Simulation summary

1. rhombohedral CoIr3Sb4S4 [R3]: PBEsol (remark: without LO-TO splitting) highest optical phonon frequency at Γ 367 1/cm
2. tetragonal Mg2PAt [I-42d]: r²SCAN (remark: without LO-TO splitting) highest optical phonon frequency at Γ 427 1/cm